DD-PBE0 on HSE06 geometries run on zinc-blende gallium(III) arsenide in F4̄3m, no. 216, Ga(As), charge +1, spin 3/2, about Td symmetry, nucleus: As with 4 Ga at 2.45 Å, 6.95 Å from the atom with the most spin, mean of 12 alike (remark: the ground state is unsure) finished: ⁷⁵As NQCC = 3.95 MHz, site spin magnetisation (Voronoi-cell integration) = 0.004 electrons